First-principles data

Calculations on gaseous V(NMe2)3 (name: tris(dimethylamido)vanadium) with PBE0-D3(BJ)//ωB97X-D3(BJ) (remark: not checked against measurements) yield a vertical ionization energy of 6.47 eV, an adiabatic ionization energy of 5.89 eV, an EA_ad of 0.57 eV and an E(neutral) − E(anion) at the anion's equilibrium geometry of 1.19 eV.
Calculations on the aqueous cleavage of the Si-F bond of Si(OSiH3)2(OH)-F (a cluster model of fluorinated SiO2) by OH⁻ (1 M etchant, 3 more waters treated explicitly, associative channel) with ωB97M-V/C-PCM//B3LYP-D4 (remark: this method missed its lab check; the change with temperature is unreliable) yield a log10 of the Eyring rate constant per bond (s⁻¹) at 80 °C and 1 M etchant of 4.9.
With PBE0-D3(BJ)//ωB97X-D3(BJ), we obtain for the OAc⁺ (isomerized) + Mn + 2e⁻ channel in electron-impact ionization of gas-phase Mn(OAc) (remark: not checked against measurements) a thermodynamic threshold (T = 0 K) of 11.64 eV.
Calculations on Ru(CH3C(O)CC(CH3)O)(acac) adsorbed on Ru/Si-terminated CsCl-type RuSi(110) (acac: acetylacetonate) with RPBE//rev-vdW-DF2 (remark: the same calculation in rev-vdW-DF2 missed its lab check) yield a formation energy w.r.t. Ru(s) + CH₄(g) + H₂O(g) + H₂(g) of 14.84 eV.
Calculations on an adlayer of atomic O on Al/Co-terminated CoAl(110) (0.91 nm² cell) with optB88-vdW//rev-vdW-DF2 (remark: not checked against measurements) yield a mean formation energy per adsorbate at 1.1 per nm², against O₂(g) of -3.31 eV, a mean formation energy per adsorbate at 4.4 per nm², against O₂(g) of -3.51 eV, a mean formation energy per adsorbate at 6.6 per nm², against O₂(g) of -3.51 eV, a mean formation energy per adsorbate at 8.8 per nm², against O₂(g) of -3.51 eV and a mean formation energy per adsorbate at 11.0 per nm², against O₂(g) of -3.43 eV.
With LAK ΔSCF on r²SCAN geometries, we obtain for an In atom (with a share of the trapped electrons; neighbours O at 2.14, 2.16, 2.17 and 2.28 Å; nearest metal In at 2.95 Å; 1.53 Å from the defect) at an O vacancy holding one H (charge -1; as H on metal; the missing O was bonded to 2 In, 1 Ga and 1 Zn; nearest metals In at 1.5 Å, In at 1.8 Å, In at 2.6 Å, In at 2.8 Å and Ga at 3.4 Å) in amorphous InGaZnO_x (In/Ga/Zn molar ratio 2/3/1) (remark: not checked against measurements; a learned potential made the glass; metals trap two of the electrons, and in HSE06 such forms are almost never as stable as charge +1; without the cell's charged background, about 0.2 eV higher per unit of positive charge) a core-electron binding energy shift ΔCEBE of In 3d from the In mean in the defect-free film of -0.30 eV.
With PBEsol ΔSCF on r²SCAN+rVV10 geometries, we obtain for a surface O atom (bonded to H and 2 Hf; 0.3 Å below the adsorbate-free surface's top heavy atom) beside intact adsorbed CO on monoclinic HfO₂(-111) hydroxylated to 2.3 bridged and 2.3 terminal OH groups/nm² (surface coverage 0.76 nm⁻²) (remark: its lab check passed, but had no case like this) an O 1s core ionization energy (relative to the vacuum level of the surface with no adsorbate, calibrated using one experimental peak) of 536.38 eV and an oxygen 1s core-electron binding energy shift (ΔCEBE) from the same level in the substrate of 1.03 eV.
With r²SCAN+rVV10, we obtain for the clean Al(111) surface after uptake of 14.5 N atoms/nm² (periodic surface cell, 0.83 nm² in area) (remark: a rebuilt layer, which a real surface needn't reach) a mean Bader charge before modification of surface Al bonded to 3 N of the added atoms of 0.01 e, a q_Al from Bader analysis, averaged over surface Al with 3 bonded added N, after modification of 2.40 e, an average initial length of the Al–Al back bonds left unbroken by the modification, for surface Al atoms that bond to 3 added N of 2.830 Å and an average length of the unbroken Al–Al back bonds after surface modification, for surface Al atoms with 3 added N attached of 2.944 Å.